Compound & Case & Functional & Remark & Mean length of the bonds involved in the stretch [Å] \\
\hline
hydroxylated (101) face of α-cristobalite SiO$_{2}$ with 4.9 OH nm⁻² present as single silanols & band of the antisymmetric Hf-N stretch of N bonded to two C and Hf (mixed with the rock of CH3 bonded to N; symmetric N-C stretch of CH3 bonded to N; one mode per cell) at the reacting site after the step La-O-H* + Hf(NMe2)4 → La-O-Hf(NMe2)3* + HNMe2 (earlier: LaCp3 binds at O-H and loses Cp as CpH, then H2O replaces the grafted group's Cp with OH, releasing CpH (twice)), lateral cell size 1.6 nm² & DFT-PBEsol & another conformer than in r2SCAN+rVV10; other bonds also changed, which the equation doesn't show; the product may have lower forms & 2.038 \\